Computed values

With rVV10, we obtain for GeBi2Sb2Se7 in P3m1, No. 156 a volumetric mass density of 6.322 g/cm³, a mean nearest-neighbor separation of 2.895 angstrom, a lattice parameter a of 4.160 angstrom, a c of 22.56 angstrom and an average distance from the Se site to its first coordination shell of 2.968 angstrom.
With SevenNet-0 (machine-learned potential), we obtain for Co4GeSi3 in R3 (remark: without LO-TO splitting) a highest phonon wavenumber at q = 0 (without LO–TO splitting) of 396 cm⁻¹.